## tetragonal molybdenum disilicide [I4/mmm, no. 139], Co-on-Si substitution
r²SCAN results
remark: not checked against measurements
formation energy relative to that of Co's most stable site (extreme Mo-rich limit, where a native defect costs no energy): 0.00 eV
formation energy relative to that of Co's most stable site (extreme Si-rich limit, where a native defect costs no energy): 5.19 eV
formation energy relative to that of Co's most stable site (chemical potentials midway between their two extremes): 0.77 eV

## monoclinic intermetallic CuAl [C2/m, no. 12], Co-on-Al substitution, the 4i Al site whose nearest neighbor is Cu at 2.43 Å, cell with β = 125°
r²SCAN results
remark: not checked against measurements
formation energy relative to that of Co's most stable site (extreme Cu-rich limit, where a native defect costs no energy): 1.24 eV
formation energy relative to that of Co's most stable site (extreme Al-rich limit, where a native defect costs no energy): 2.15 eV
formation energy relative to that of Co's most stable site (chemical potentials midway between their two extremes): 1.69 eV

## tetragonal zirconium trialuminide [I4/mmm, no. 139], Co-on-Al substitution, the 4d Al site, D023 structure
r²SCAN results
remark: not checked against measurements; it's magnetic in only some functionals
formation energy relative to that of Co's most stable site (extreme Al-rich limit, where a native defect costs no energy): 1.15 eV
formation energy relative to that of Co's most stable site (extreme Zr-rich limit, where a native defect costs no energy): 0.32 eV
formation energy relative to that of Co's most stable site (chemical potentials midway between their two extremes): 0.32 eV

## tetragonal niobium trialuminide [I4/mmm, no. 139], Co-on-Al substitution, the 2b Al site, D022 structure
r²SCAN results
remark: not checked against measurements
formation energy relative to that of Co's most stable site (extreme Al-rich limit, where a native defect costs no energy): 2.25 eV
formation energy relative to that of Co's most stable site (extreme Nb-rich limit, where a native defect costs no energy): 0.15 eV
formation energy relative to that of Co's most stable site (chemical potentials midway between their two extremes): 0.15 eV

## orthorhombic zirconium disilicide [Cmcm, no. 63], Co substituting for Zr in an off-center position
r²SCAN results
remark: not checked against measurements
formation energy relative to that of Co's most stable site (extreme Zr-rich limit, where a native defect costs no energy): 2.88 eV
formation energy relative to that of Co's most stable site (extreme Si-rich limit, where a native defect costs no energy): 0.00 eV
formation energy relative to that of Co's most stable site (chemical potentials midway between their two extremes): 0.53 eV

## orthorhombic titanium monosilicide [Pnma, no. 62], Co-on-Si substitution
r²SCAN results
remark: not checked against measurements; it's magnetic in only some functionals
formation energy relative to that of Co's most stable site (extreme Ti-rich limit, where a native defect costs no energy): 0.00 eV
formation energy relative to that of Co's most stable site (extreme Si-rich limit, where a native defect costs no energy): 2.95 eV
formation energy relative to that of Co's most stable site (chemical potentials midway between their two extremes): 0.00 eV

## Ni2Al3 [P-3m1], Co on Al's site, the 2d Al site
RPBE results
remark: not checked against measurements
formation energy relative to that of Co's most stable site (extreme Ni-rich limit, where a native defect costs no energy): 1.69 eV
formation energy relative to that of Co's most stable site (extreme Al-rich limit, where a native defect costs no energy): 3.06 eV
formation energy relative to that of Co's most stable site (chemical potentials midway between their two extremes): 2.31 eV

## orthorhombic platinum silicide [Pnma, no. 62], Co-on-Pt substitution
RPBE results
remark: not checked against measurements; the crystal distorts easily, so it may depend on the cell
formation energy relative to that of Co's most stable site (extreme Pt-rich limit, where a native defect costs no energy): 0.00 eV
formation energy relative to that of Co's most stable site (extreme Si-rich limit, where a native defect costs no energy): 0.00 eV
formation energy relative to that of Co's most stable site (chemical potentials midway between their two extremes): 0.00 eV

## Mo3Al [Pm-3n], Co on Mo's site
RPBE results
remark: not checked against measurements; it's magnetic in only some functionals
formation energy relative to that of Co's most stable site (extreme Mo-rich limit, where a native defect costs no energy): 1.30 eV
formation energy relative to that of Co's most stable site (extreme Al-rich limit, where a native defect costs no energy): 0.00 eV
formation energy relative to that of Co's most stable site (chemical potentials midway between their two extremes): 0.04 eV

## VSi2 [P6222], Co on Si's site
r²SCAN results
remark: not checked against measurements; it's magnetic in only some functionals
formation energy relative to that of Co's most stable site (extreme V-rich limit, where a native defect costs no energy): 0.00 eV
formation energy relative to that of Co's most stable site (extreme Si-rich limit, where a native defect costs no energy): 4.03 eV
formation energy relative to that of Co's most stable site (chemical potentials midway between their two extremes): 1.40 eV

## RuSi [Pm-3m], Co on Si's site
r²SCAN results
remark: not checked against measurements
formation energy relative to that of Co's most stable site (extreme Ru-rich limit, where a native defect costs no energy): 0.88 eV
formation energy relative to that of Co's most stable site (extreme Si-rich limit, where a native defect costs no energy): 2.34 eV
formation energy relative to that of Co's most stable site (chemical potentials midway between their two extremes): 1.61 eV

## cubic trimolybdenum silicide [Pm-3n, no. 223], Co-on-Si substitution
RPBE results
remark: not checked against measurements; it's magnetic in only some functionals
formation energy relative to that of Co's most stable site (extreme Mo-rich limit, where a native defect costs no energy): 0.00 eV
formation energy relative to that of Co's most stable site (extreme Si-rich limit, where a native defect costs no energy): 1.60 eV
formation energy relative to that of Co's most stable site (chemical potentials midway between their two extremes): 0.00 eV

## cubic nickel disilicide [Fm-3m, no. 225], Co-on-Ni substitution
RPBE results
remark: not checked against measurements; the real crystal may never be dilute in its defects
formation energy relative to that of Co's most stable site (extreme Ni-rich limit, where a native defect costs no energy): 0.00 eV
formation energy relative to that of Co's most stable site (extreme Si-rich limit, where a native defect costs no energy): 0.00 eV
formation energy relative to that of Co's most stable site (chemical potentials midway between their two extremes): 0.00 eV